First-principles data

CCSD(T)//ωB97X-D3(BJ) run on gaseous AlH3(OH2), name: aquatrihydridoaluminium (remark: not checked against measurements) finished: first vertical ionization energy = 10.36 eV, adiabatic ionisation potential (AIP) = 9.10 eV
r2SCAN+rVV10 run on ferroelectric Pca21-phase Hf0.5Zr0.5O2 with uncompensated V_O (3.12% of O sites), (001) film, in-plane biaxial strain +2%, a single quasi-random Hf16Zr16O62 configuration (remark: not checked against measurements) finished: a = 5.352 Å, lattice constant b = 5.142 Å, c = 4.981 Å
RPBE//rev-vdW-DF2 run on dissociation of adsorbed CH3CCH into adsorbed CH3CC and H on Mo(110) (remark: not checked against measurements) finished: ΔE of reaction with adsorbates at infinite separation = -0.03 eV
rev-vdW-DF2 run on (0001) face of bare cobalt, ordered monolayer of the phosphonic acid C11H25O4P (R-PO(OH)2 → RPO3H* + ½ H2, R = 11-hydroxyundecyl), Γ = 4.76 molecules nm⁻², 1/cell (remark: this kind of calculation missed its lab check; such changes were mostly too negative) finished: change in work function after coating (Δφ) = -1.28 eV
transition-state theory on r2SCAN+rVV10 run on free-standing h-BN monolayer with one N vacancy and one S atom on its surface, the relaxed defect's two sides differ, and one is called the upper (remark: not checked against measurements; only between two bound sites, not for getting free; leaving the opening costs more; rough, by a factor of ten or more; no tunnelling) finished: log10 of the rate of crossing the barrier through the sheet in s⁻¹ (from where it lands from above, 25 °C) = -18.9, log10 of the prefactor for crossing the barrier through the sheet in s⁻¹ (from where it lands from above, 25 °C) = 12.4, log10 of the rate of crossing the barrier through the sheet in s⁻¹ (from where it lands from above, 400 °C) = -1.3, log10 of the prefactor for crossing the barrier through the sheet in s⁻¹ (from where it lands from above, 400 °C) = 12.5
HSE06+D3(BJ) run on N vacancy near the h-BN/monolayer MoS2 interface, 1.8 Å into the h-BN from interface 1, total charge +2, reaction: H in the N vacancy → the vacancy + H on a nearby anion (remark: one path at one site in one model; more than one step, with one saddle converged; not checked against measurements) finished: Ea (forward) = 1.39 eV, backward barrier = 0.74 eV
r2SCAN run on Cu (Fm-3m), Ni on Cu's site at the top of the slip by 1/6[11-2] on (111) finished: nickel Bader net charge at the nearest site to the fault plane = -0.08 e, dNN(Ni), site closest to fault plane = 2.456 Å, QTAIM charge of Ni at a site remote from the fault = -0.08 e, nearest-neighbor distance of Ni far from the fault = 2.516 Å, relaxation volume at a bulk-like site far from the fault plane = -1.3 Å3
r2SCAN+rVV10 run on 3-atom gold nucleus on the graphene surface, lowest-energy structure found, unreacted with the surface (remark: this method missed its lab check) finished: binding energy per atom relative to isolated adatoms (positive = bound) = 1.22 eV, E_detach (one atom to an isolated adatom) = 1.23 eV, ΔE per atom relative to bulk metal = 2.09 eV, energy released per atom on forming the adsorbed cluster from free gas-phase atoms (positive if exothermic) = 1.72 eV